AlIn2Sc3N6 (space group P3m1, #156), under biaxial strain of +1.5% in the (0001) plane; GW (G0W0@PBE); calculated smallest direct gap: 2.417 eV
SiGe (space group Pmma, #51), (001) biaxial strain, ε∥ = +1%, ε⊥ = 0; GFN1-xTB (tight binding); lowest optical phonon at the zone centre (negative if imaginary): 87.03 cm⁻¹
GeSe, sheet; HSE06@PBE; ionization potential: 4.40 eV
Pt2SrBaO6 (space group P-6m2, #187); DFT-r2SCAN; volume: 14.8 Å³ per atom
W3TaCN3 (space group P3m1, #156); DFT-PBEsol; density of states within about 0.2 eV of the Fermi level: 0.378 states/eV per atom
PdCoSi (space group Pm); DFT-PBE (remark: doubtful: it includes the strain energy of another functional's geometry); energy of formation: -0.42 eV per atom
InGaTe3 (space group C2/m); DFT-r2SCAN; density: 5.903 g/cm³; mean distance to the nearest neighbour: 2.782 Å; lattice constant a: 18.34 Å; lattice constant b: 4.302 Å; lattice constant c: 8.320 Å; β of the conventional cell: 103.5 °
Sn2Ag3Au3 (space group Pmm2, #25), at a pressure of 5 GPa; SevenNet-0 (machine-learned potential); volume: 19.0 Å³ per atom